Simulation summary

hexagonal ZnSe(11-20) (film thickness 6.1 Å) was studied in PET-MAD-S 1.6+D3(BJ) (machine-learned potential), where its γ$_{surf}$ equals 0.57 J/m². Measurements on ZnSe (F-43m) find a surface energy of 0.6 J/m² ((110) face, fracture energy, fracture experiments). Within PBE, Ge on the Si site (site 2 of 2) in LaSi$_2$TaO$_8$ (I-4m2) (on 1 of 6 sublattice sites) (remark: doubtful) is found to have a ΔE$_{sub}$ of 3.32 eV. Within PBE+D4, Al$_4$AsPSb$_2$ (Pm) is found to have a computed band gap E$_g$ of 0.65 eV. Within PBE, AlSc$_2$N$_3$ (I4/mmm) is found to have a lattice parameter a of 3.125 Å, a cell length c of 13.06 Å, a calculated density of 4.137 g cm⁻³, an average distance from each atom to its closest neighbor of 2.101 Å and a mean nearest-neighbour (NN) distance of aluminum for a coordination number of 6 of 2.167 Å.